First-principles data

We ran DFT-LDA on monoclinic Hf2TaV3C4 (C2, #5) (remark: doubtful: it includes the strain energy of another functional's geometry) and found that its ΔE_f is -0.69 eV per atom. In the lab, unstrained MnB2 (P6/mmm) shows a band gap of 0 eV (a metal, no gap). When AlB2-type MnB2 (+1.5% uniaxial deformation along [1-100]) is calculated with r2SCAN meta-GGA, the theoretical energy band gap is 0.00 eV. When ScIn2N3 (P-3m1) (-2.25% biaxial strain in the (0001) plane, other dimensions held) is calculated with DFT (PBEsol), the strain energy per atom is 20.09 meV/atom and the mean in-plane normal stress in the tension-positive convention is -12.06 GPa. When alpha-Ta2C (P-3m1) is calculated with HSE06 hybrid DFT, the minimum optical phonon frequency ω_min at the Γ point (imaginary modes negative) is 133.8 cm⁻¹.